Computed values

At the scalar-relativistic ωB97M-V level, an isolated Cu⁰–Os⁰ atom pair (lowest electronic state found, relative to the separate atoms) (remark: not checked against measurements; lacks spin-orbit coupling, which matters here) shows an interaction energy at a separation of 1.6 Å of 8.532 eV, an interaction energy at a separation of 1.8 Å of 2.343 eV, an interaction energy at a separation of 2 Å of -0.290 eV and an interaction energy at a separation of 2.2 Å of -1.276 eV.
According to PBEsol + Boltzmann transport with electron-phonon scattering, AlB2-type LuB2 [P6/mmm] (remark: the same calculation in r2SCAN missed its lab check) has a phonon-limited electrical resistivity along a at 295 K of 8.73 micro-ohm cm, a ρ_ph along the c axis at 295 K of 9.85 micro-ohm cm, a 295 K lattice-scattering resistivity ρ_ph (harmonic mean over the three principal axes) of 9.08 micro-ohm cm and a carrier mean free path of the electrons at 295 K, as the ρλ product over the electron-phonon resistivity of 11.1 nm.
At the DFT (r2SCAN) level, a Zn atom (bonded to 5 O; 2.93 Å from the defect) at interstitial H (charge -1; as a hydroxyl; nearest metals Zn at 2.4 Å, In at 2.5 Å, Zn at 2.5 Å, Zn at 2.9 Å and Ga at 3.1 Å) in reduced-density amorphous InGaZnO4 (ρ = 4.75 g cm⁻³) (remark: not checked against measurements; a learned potential made the glass; metals trap two of the electrons, and in HSE06 such forms are almost never as stable as charge +1; without the cell's charged background, about 0.2 eV higher per unit of positive charge; with the core hole its sign may differ) shows an initial-state Zn 1s core-level binding energy shift relative to the Zn average in the defect-free film of -0.36 eV and a Zn 1s binding energy shift without final-state effects, relative to the same atom in the absence of the defect of -0.08 eV.
According to RPBE//r²SCAN+rVV10, the reaction H* + H* → H2(g) (recombinative desorption) at neighbouring atoms of two dimers in one row (Ge-H and Ge-H) on H-covered Si(001)-2×1, with its top three layers of Ge (2.36 nm² cell) (remark: r2SCAN+rVV10 missed its lab check on barriers; no saddle was found) has an E_a of 1.38 eV.
According to scalar-relativistic r²SCAN, an isolated Tc⁰–Tl⁰ atom pair (lowest electronic state found) has an energy separation of the two lowest-lying electronic configurations found at an internuclear distance of 0.4 Å of 0.99 eV, an energy separation of the two lowest-lying electronic configurations found at an internuclear distance of 0.45 Å of 0.19 eV, an energy separation of the two lowest-lying electronic configurations found at an internuclear distance of 0.5 Å of 0.08 eV, an energy separation of the two lowest-lying electronic configurations found at an internuclear distance of 0.7 Å of 0.89 eV, an energy separation of the two lowest-lying electronic configurations found at an internuclear distance of 0.8 Å of 0.60 eV and an energy separation of the two lowest-lying electronic configurations found at an internuclear distance of 0.9 Å of 0.38 eV.
According to r²SCAN+rVV10, SiBr4 adsorbed on the clean Cu(111) surface (coverage 1.14 per nm², intact) (remark: at best metastable, as a reacted form is lower in r2SCAN+rVV10) has a net QTAIM charge of the adsorbate of -0.02 e and a work function change upon adsorption of -0.74 eV.
At the r²SCAN+rVV10 level, one K atom on a free-standing 1H-MoS2 sheet with an O impurity on one S site of the upper surface (where it lands from below) (remark: the spin state depends on the k-mesh) shows a Hirshfeld moment on K of 0.00 μ_B and a M_tot of 1 μ_B.
At the r²SCAN+rVV10 level, an isolated slab with 6 metal-atom layers built from bulk P21/c ZrO2 in the (010) orientation (in-plane lattice relaxed, with areas as cut, bare) (remark: not checked against measurements) shows a specific surface energy (mean of both faces) of 1.55 J m⁻², an energy with respect to the bulk monoclinic (P21/c) phase of 433.3 meV per cation and a magnitude of the vacuum potential step across the slab of 0.00 eV.
According to ωB97M-V//ωB97X-D3(BJ), MoOI2 → MoI2 + O (gas phase) (remark: not checked against measurements) has a bond dissociation energy at 0 K of 6.44 eV.
At the hybrid DFT (HSE06) level, Zr migration by the vacancy mechanism in bixbyite In2O3 [Ia-3] (path: the lowest for long-range travel, on In's site, paired with a vacancy of In, charge -2) (remark: not checked against measurements) shows an E_m of 2.83 eV.
According to ωB97M-V//ωB97X-D3(BJ), I⁻ production by DEA to gas-phase RuO2I2 with RuO2I as the neutral fragment (remark: not checked against measurements) has a reaction threshold energy from thermochemistry at 0 K of -1.51 eV.
At the r²SCAN-D4//ωB97X-D3(BJ) level, the gas-phase dissociative ionization e⁻ + EtSH → CH3CH2S⁺ (rearranged) + H + 2 e⁻ (parent molecule: ethanethiol) (remark: not checked against measurements) shows a reaction threshold energy from thermochemistry at 0 K of 10.72 eV.
At the optB86b-vdW level, antiparallel bilayer ZrSe2 with AbC AcB stacking (under a vertical pressure of 2 GPa, sites lettered from the bottom, anions in capitals) (remark: not checked against measurements) shows a ΔV (top vacuum − bottom vacuum) of 104.0 mV, an in-plane rigid-layer mode frequency of 18.5 cm-1, a layer-breathing phonon frequency with the layers treated as rigid of 44.4 cm-1 and a site-averaged interlayer electrostatic potential difference φ_upper − φ_lower of 85.8 mV.
According to PBE0-D3(BJ)/SMD//B3LYP-D4, the solution-phase reaction HCl + Ge(OH)4 → H2O + GeCl(OH)3 (solvent: water) (undissociated molecules at 1 mol/L in pure water, no explicit solvent) (remark: checked against only a few measurements) has a change in Gibbs energy on reaction at 25 °C of -31.4 kJ mol⁻¹.
According to ωB97M-V//ωB97X-D3(BJ), the dissociation of ReO2⁻ into ReO⁻ and O in the gas phase (remark: not checked against measurements) has a dissociation energy (T = 0 K) of 7.54 eV.
At the PBE0-D3(BJ)//ωB97X-D3(BJ) level, the gas-phase dissociative ionization e⁻ + LaI2(OH) → LaI2 + OH⁺ + 2 e⁻ (remark: not checked against measurements) shows a reaction threshold energy from thermochemistry at 0 K of 18.32 eV.